Computed values

With PBEsol at r²SCAN's lattice, we obtain for the Be–O complex (Be_{C}–O_{C}) in C [Fd-3m] (charge state -2, Cs symmetry) an average O–C bond length over 2 bonds to the defect O of 1.433 Å and a Be-O bond distance at the defect site of 1.589 Å.